| Crystal | Method | Remark | Result |
|---|---|---|---|
| interface between crystalline TaWC<sub>2</sub> and amorphous ZrO<sub>2</sub> | DFT (r2SCAN) | a learned potential made the glass; this method failed its lab check | effective work function 4.017 eV |
| interface between crystalline Pt<sub>3</sub>Ta and amorphous HfSiO<sub>4</sub>, with 4.5 interfacial O atoms per nm² | DFT (r2SCAN) | a learned potential made the glass | work function of the parted electrode 5.820 eV; unrelaxed work of separation 2.011 J/m² |
| P4/mmm TiAl(101) on Fm-3m Pt(111) | r2SCAN+rVV10 | - | work of separation 5.90 J/m²; shortest distance across 2.57 Å; contact potential -1.43 eV |
| P63/mmc Hf(0001) on I4/mcm TlInTe2(100) | r2SCAN+rVV10 | - | shortest distance across 2.78 Å; interface dipole -0.09 eV |